First-principles data

DFT (PBEsol) run on monoclinic Ni₃Fe₅ (C2) finished: E_f = 0.02 eV/atom
PET-MAD-S 1.6+D3(BJ) (machine-learned potential) run on rhombohedral ordered InP₀.₃₇₅As₀.₆₂₅ (R3m) finished: E_f = -0.36 eV/atom
DFT (PBE) run on KAl2TaO6 (P4mm) finished: E_f = -2.36 eV/atom
PBE+D3(BJ) run on InSbTe3 (R3m) finished: E_f = -0.19 eV/atom
DFT (PBEsol) run on W3VSi8 (C2/m) finished: E_f = -0.47 eV/atom
DFT-LDA run on orthorhombic ScB₇N₈ (Pmm2) finished: E_f = -1.00 eV/atom
SevenNet-l3i5 (machine-learned potential) run on L12 PtNi₃ (Pm3̄m) finished: E_f = -0.09 eV/atom
DFT (r2SCAN) run on hexagonal GeTe (P6₃mc) (remark: doubtful: it includes the strain energy of another functional's geometry) finished: E_f = 0.13 eV/atom [expt.: GeTe (R3m): formation enthalpy = -7.8 kcal/mol (298 K)]